We ran DD-PBE0 on HSE06 geometries on a vacancy of O in HfSiO4 (I41/amd) (charge +1, spin 1/2, about Cs symmetry) (remark: this charge is never the stable one) and found that its net spin magnetization summed over all Hf sites is 0.12 electrons, its net spin magnetization summed over all O sites is 0.34 electrons and its net spin magnetization summed over all Si sites is 0.54 electrons.
We ran r2SCAN on HSE06 geometries on the Si_Hf-N_O associate in monoclinic HfO2 (No. 14) (charge state +2, total spin 1/2, O site with CN = 3 (avg. O–Hf 2.08 Å), point group ≈ C1) and found that its net spin magnetization summed over all Hf sites is 0.00 electrons, its net spin magnetization summed over all N sites is 0.73 electrons, its net spin magnetization summed over all O sites is 0.27 electrons and its net spin magnetization summed over all Si sites is 0.00 electrons.